Crystal  Symmetry  Theory  Result
Rb4CaF6  R-3c, rhombohedral  DFT (r2SCAN)  theoretical density 3.69 g/cc; E_coh per atom 4.18 eV per atom
Y3Ge3Si2  P-62m  DFT (r2SCAN)  theoretical density 5.38 g/cc; energy relative to the most stable decomposition products 6 meV/atom; E_coh per atom 4.91 eV per atom; DOS at the Fermi level 0.48 per eV per atom
LiRuGa2  P4/mmm, tetragonal  DFT-PBEsol  theoretical density 7.62 g/cc; DOS at the Fermi level 0.21 per eV per atom
CaIn4P4  P-3m1, trigonal  DFT (r2SCAN)  theoretical density 4.54 g/cc; energy relative to the most stable decomposition products 34 meV/atom; E_coh per atom 3.37 eV per atom
Mg2SbN3  Cmcm, orthorhombic  r2SCAN+rVV10  theoretical density 4.67 g/cc; E_coh per atom 4.01 eV per atom
IrTeI  C2/m  r2SCAN+rVV10  theoretical density 8.71 g/cc; E_coh per atom 4.07 eV per atom
BaSrMoO5  Pna21, orthorhombic  DFT (r2SCAN)  theoretical density 5.76 g/cc; E_coh per atom 5.79 eV per atom
KNaAgPS4  I-4  DFT (r2SCAN)  theoretical density 2.87 g/cc; energy relative to the most stable decomposition products -6 meV/atom